formula; case; functional; result
second transition state in the aqueous cleavage of the Si-C bond of SiH-CH2 at a corner of the cage Si4(CH2)6, whose other corners bear H (a cluster model of SiC) by water; "3 further explicit waters, in pure water, associative path; at this point: Si-C breaks and H transfer"; ωB97M-V/SMD//B3LYP-D4; "Si(central)–C(leaving) Wiberg index 0.28; q_IAO(central Si) 1.32 e; leaving-carbon IAO charge -1.16 e"
second transition state in the aqueous cleavage of the Si-C bond of Si(OH)3-C6H5 (a cluster model of a low-k film, as made or after a plasma) by HF; "3 further explicit waters, etchant at 1 mol/L, direct path with no adduct; at this point: Si-F forms and Si-C breaks"; ωB97M-V/SMD//B3LYP-D4; "Si(central)–C(leaving) Wiberg index 0.29; q_IAO(central Si) 1.91 e; leaving-carbon IAO charge -0.38 e; WBI of the forming Si–F bond 0.12"